DFT results

- CdGe₃O₇ [P1̄, triclinic]: DFT-HSE06 computed smallest direct gap 3.26 eV, computed band gap with SOC 3.19 eV
- ordered Hf₀.₅Zr₁.₅Se [P4mm, tetragonal]: DFT-r2SCAN E_f -0.97 eV per atom
- Dy₂Mn₂O₇ pyrochlore: DFT-r2SCAN E_f -2.97 eV per atom
- Zn₆As₃Br₂Cl [I2₁2₁2₁, orthorhombic], Li substituting for Zn: the study of a defect (r2SCAN+rVV10, against HSE06's band edges, with one trapped carrier's self-interaction removed) formation energy of the dopant with the Fermi level at midgap 1.38 eV
- Y₄Pt₉Al₂₄(3 0 1̄) surface [P1̄, triclinic]: DFT-r2SCAN vacuum work function 4.37 eV
- CaY₂Th₂Se₈ [R3̄m, rhombohedral]: r2SCAN+rVV10 net spin moment 0.00 μ_B/atom
- Na₂CuAl₃Si₃ [Imm2, orthorhombic]: DFT-r2SCAN average volume per atom 18.6 Å³/atom
- Au₃Ti₈N₆ [P6₃/mmc, hexagonal]: DFT-r2SCAN D_calc 8.78 g/cm3, cohesive energy of the solid 6.00 eV per atom, Fermi-level density of states 0.446 per eV per atom